Crystal  Space group  System  Functional  Remark  Surface energy γ [J m-2]
(11-20) SrHOBr surface  #186  film thickness 8.3 Å  WC  -  0.49
CsHSe  R3m  (11-20) surface, 8.4 Å film  HSE  doubtful: it includes the strain energy of another functional's geometry  0.14
(110) Ni2PdFe2Mn surface  #99  film thickness 7.4 Å  vdW-DF  doubtful: it includes the strain energy of another functional's geometry  1.75
(101) rutile tungsten dioxide surface  #136  film thickness 9.4 Å  GGA-PBEsol  doubtful: the cells may differ in a second way, such as a distortion that only some of them made, so their differences needn't come from the stated change  1.28
(110) Heusler GaNi2Zr surface  -  film thickness 10.7 Å  rev-vdW-DF2  doubtful: it includes the strain energy of another functional's geometry  1.78
(100) Ir8Mo surface  #139  film thickness 16.3 Å  r2SCAN+SOC  doubtful: it includes the strain energy of another functional's geometry  3.20
MgNi2Si2  I4/mmm  (100) surface, 5.7 Å film  HSE  doubtful: it includes the strain energy of another functional's geometry  1.42
(11-20) Y5N surface  #166  film thickness 5.2 Å  r2SCAN+SOC  doubtful: it includes the strain energy of another functional's geometry  1.23
FeCo3Ni3  R3m  (11-20) surface, 3.7 Å film  MACE-MPA-0 (machine-learned potential)  -  2.41
Cu2Al  P-3m1  (11-20) surface, 8.2 Å film  EAM (force field)  -  1.29
(110) Co2TiSc surface  #225  film thickness 6.4 Å  DFT-LDA  doubtful: it includes the strain energy of another functional's geometry  2.22
(11-20) Al4PAsSb2 surface  #156  film thickness 8.3 Å  DFT-LDA  doubtful: it includes the strain energy of another functional's geometry  0.63
CuZn2P2O8  P-1  (001) surface, 18.4 Å film  HSE  -  0.28
(111) AgPd3 surface  #221  film thickness 11.3 Å  rVV10  doubtful: it includes the strain energy of another functional's geometry  1.42
(11-20) InZnPtBa surface  #160  film thickness 6.7 Å  MACE-MPA-0 (machine-learned potential)  -  0.59
Sr2In3  Fdd2  (100) surface, 8.5 Å film  r²SCAN  -  0.65
(001) NbVO4 surface  #88  film thickness 7.6 Å  HISS  doubtful: it includes the strain energy of another functional's geometry  0.67
Ru2RhPt  P4mm  (110) surface, 7.6 Å film  r²SCAN  -  2.76
(110) GaMoTa2 surface  #123  film thickness 9.4 Å  PET-MAD-S 1.6 (machine-learned potential)  -  2.34
(110) AgLa3O6 surface  #10  film thickness 9.5 Å  HSE  -  0.66
Nb5SiAs2  I4/mcm  (101) surface, 11.4 Å film  optB88-vdW  doubtful: it includes the strain energy of another functional's geometry  1.88
(010) Ga4Au2Sr3 surface  #12  film thickness 9.0 Å  r²SCAN  -  0.92
Nb3WMo2  Cmmm  (100) surface, 6.8 Å film  r2SCAN+SOC  doubtful: it includes the strain energy of another functional's geometry  2.90
(11-20) Ga3InN2Sb2 surface  #160  film thickness 7.6 Å  PET-MAD-S 1.6 (machine-learned potential)  -  0.09